According to PBEsol on rescaled r2SCAN geometries, an unsupported 0.57-nm-thick nanosheet with (110) faces, made of copper dialuminide (I4/mcm, no. 140) (5 atomic planes, both surfaces truncated at the Al plane 1.35 Å above the next Al plane, ordered array of 4.9 H adatoms per nm² on the upper surface) (remark: this method missed its lab check on elements' work functions) has a mean work function φ (upper and lower surfaces) of 4.45 eV.
At the GGA-PBEsol level, the 180° (010) wall between ferroelectric domains of Pca21 orthorhombic ZrO2 (tetragonal-like pattern retained with a half-cell shift of the polar layers, biaxial strain of -2% normal to the polar axis) (remark: not checked against measurements) shows a DW energy of 291.8 mJ/m², a barrier for the whole wall to move one step, with oxygen staying in its cation tetrahedron of 28.1 mJ/m² and a polarization discontinuity across the wall, O retained in its cation tetrahedron of 122.0 μC/cm².
According to a collision-limit estimate on ωB97M(2)//PBE0-D3(BJ) with Lindemann falloff, the gas-phase reaction NbOCl3 → NbCl3 + O (remark: not checked against measurements) has a log10 of an upper bound on the rate constant in s⁻¹ at 300 °C, in 100 Pa of N2 of -50.1.
At the RPBE//rev-vdW-DF2 level, the step in which surface-bound cyclopentadienyl reacts with one O adatom to leave the CCHCHCHCH ring and OH bound to Ir(211) shows an activation barrier from reactants adsorbed at infinite separation of 2.19 eV.
According to transition-state theory on r2SCAN+rVV10, butyl(dimethylamino)dimethylsilane adsorbed on clean (100) surface of TiN (supercell area of 1.16 nm²) (remark: not checked against measurements; crowded by its periodic images) has an activation energy of non-dissociative desorption at 250 °C (Arrhenius) of 1.45 eV, a log10(A_des / s⁻¹) for molecular desorption at 250 °C of 20.5, a log10(k_des/s⁻¹) for molecular desorption at 150 °C of 3.2, a log10(k_des/s⁻¹) for molecular desorption at 250 °C of 6.5, a log10(k_des/s⁻¹) for molecular desorption at 350 °C of 8.7 and a log10(k_des/s⁻¹) for molecular desorption at 450 °C of 10.3.
At the GGA-PBEsol level, randomly distributed P_Si substitutional defects in tungsten disilicide (I4/mmm, no. 139) (Si-site fraction 9%, overall site fraction 5.8/100) shows a typical nearest-neighbor distance d(P–P) of 3.04 Å, a typical distance d(P–W) to the closest W atom of 2.56 Å, a typical distance d(P–Si) to the closest Si atom of 2.61 Å, a typical nearest-neighbor distance d(W–W) of 3.18 Å, a typical distance d(W–Si) to the closest Si atom of 2.59 Å and a typical nearest-neighbor distance d(Si–Si) of 2.59 Å.
According to binary-encounter-Bethe (BEB) theory on Hartree-Fock orbitals with an ωB97M-V threshold, gaseous NiO (name: nickel monoxide) (remark: not checked against measurements; its ionization threshold is unsure; Hartree-Fock's electronic state may differ from DFT's) has a total electron-impact ionization cross section Q_ion(70 eV) of 4.02 Å², a total electron-impact ionization cross section Q_ion(100 eV) of 4.13 Å², a total electron-impact ionization cross section Q_ion(200 eV) of 3.74 Å², a total electron-impact ionization cross section Q_ion(500 eV) of 2.55 Å² and a total electron-impact ionization cross section Q_ion(1000 eV) of 1.67 Å².
According to CCSD(T)//ωB97X-D3(BJ), the TiF2⁻ + O dissociation channel of electron attachment to an isolated TiOF2 molecule (remark: not checked against measurements; some of this molecule's thresholds have a large triples correction) has a thermochemical reaction threshold ΔE(0 K) of 5.91 eV.
At the B2GP-PLYP-D3(BJ)//ωB97X-D3(BJ) level, gaseous SeI4 (name: selenium tetraiodide) (remark: not checked against measurements) shows an IP_vert of 8.30 eV, an adiabatic ionization energy (AIE) including structural rearrangement of the cation of 7.62 eV and an adiabatic electron affinity (rearranged anion) of 3.78 eV.
According to r2SCAN+rVV10 on rescaled rev-vdW-DF2 geometries, a substitutional N impurity at a lattice site 1.5 Å beneath the (100) surface of W (N moves off-site on relaxation) (remark: the same calculation in rev-vdW-DF2 missed its lab check on pure metals; metastable, as a structure with a displaced host atom lies over 1 eV lower) has a substitution energy of N for W (N referenced to gas-phase NH3 minus 3/2 H2, W to solid W) of 0.53 eV and a segregation energy relative to the equivalent site 4.6 Å below the surface (negative if this site is favored) of -2.76 eV.
According to PBE0-D3(BJ)/SMD//B3LYP-D4 with no outer waters, the aqueous equilibrium [SbCl3(H2O)] + Cl⁻ ⇌ [SbCl4(H2O)]⁻ (remark: the same calculation in ωB97M-V/SMD missed its lab check; the method's mean absolute error on like measurements is 8.8 log units) has a lg K for complex formation at 25 °C of 5.3.
According to transition-state theory on PBE0-D3(BJ), the gas-phase reaction SiH3(NH2) → SiH2 + NH3 (remark: not checked against measurements) has a common logarithm of the unimolecular rate coefficient in the high-pressure limit (s⁻¹), 200 °C of -18.6, a common logarithm of the unimolecular rate coefficient in the high-pressure limit (s⁻¹), 300 °C of -13.0 and a common logarithm of the unimolecular rate coefficient in the high-pressure limit (s⁻¹), 400 °C of -9.1.